Calculated properties

| compound | space group | case | theory | remark | result |
|---|---|---|---|---|---|
| monoclinic HfO2 | P21/c | Co on Hf's site, charge -1, spin 2, about C1 symmetry, nucleus: O with 3 Hf at 2.10 to 2.19 Å and 1 Co at 2.31 Å, 2.31 Å from the atom with the most spin | hybrid DFT (HSE06) | - | local p-channel spin population (PAW-sphere projection) 0.039 electrons |
| zinc-blende AlN co-doped with 8.33% Ca on the cation sublattice and 8.33% O on the anion sublattice | - | no applied stress, one SQS realization with cell contents Al₄₄Ca₄N₄₄O₄ | DFT (r2SCAN) | not checked against measurements | a lattice parameter 4.430 angstrom |
| CH₃NC adspecies on the Al termination of RuAl(100) | - | - | rev-vdW-DF2 | - | minimum bond length from adsorbed-species carbon to surface aluminum 2.00 angstrom; minimum bond length from adsorbed-species carbon to surface ruthenium 2.27 angstrom; minimum bond length from adsorbed-species nitrogen to surface aluminum 2.01 angstrom; carbon–nitrogen bond length in the adsorbate 1.46 angstrom; carbon–hydrogen bond length in the adsorbate 1.10 angstrom |
| β-Ga₂O₃ | C2/m | point defect Mg_Ga, charge +1, spin 1, on the Ga site with 6 O at a mean 2.00 Å, about C1 symmetry, nucleus: Ga with 4 O at 1.81 to 1.92 Å, 1.92 Å from the atom with the most spin | r2SCAN on HSE06 geometries | - | ⁶⁹Ga nuclear quadrupole coupling eQV_zz/h 32.6 MHz; net spin within the atom's Voronoi cell -0.007 electrons |
| adsorbate-free Si(100) with tilted dimers in a p(2×2) arrangement | - | band of the Hf-Cl stretch of Cl bonded to Hf (the higher in wavenumber of 2 such; one mode per cell) at the reacting site after the step HfCl4 → HfCl3* + Cl*, simulation cell of 1.2 nm² | DFT (PBEsol) | not checked against measurements; the product may have lower forms | absolute IR intensity A per cell (E-field perpendicular to the surface) 18 km/mol |
| hydroxylated monoclinic ZrO2(-111), with 4.5 bridging OH per nm² | - | MoO2Cl2 adsorbed on a full inhibitor layer of acetylacetone (enol) (bound by Hacac + OH* → C5H7O2* + H2O; 3.0 per nm²), less one molecule per cell,, 1.33 nm² cell, gas at 10 Pa | transition-state theory on rev-vdW-DF2//r2SCAN+rVV10 | not checked against measurements; the reference layer relaxed to a lower form; with estimated vibrations | log10 of the equilibrium fractional coverage by the intact molecule at 400 °C, ignoring reactions -7.0 |
| gaseous ReO3Br | - | name: bromotrioxorhenium | binary-encounter-Bethe (BEB) theory on Hartree-Fock orbitals with an ωB97M-V threshold | not checked against measurements; Hartree-Fock's electronic state may differ from DFT's | σ_max (total electron-impact ionization) 10.4 Å²; electron energy at the ionization cross section maximum 90 eV |
| indium zinc oxide (amorphous, 1 In per 3 Zn) | - | O atom (bonded to 4 Zn; 3.51 Å from the defect) at interstitial H (charge -1; as H on metal; nearest metals Zn at 1.7 Å, Zn at 1.7 Å, Zn at 2.6 Å, Zn at 2.6 Å and Zn at 2.7 Å) | LAK on r2SCAN geometries | such values missed their lab check; a learned potential made the glass; usually not the lowest form at this charge | ¹⁷O QCC (C_Q) -2.65 MHz |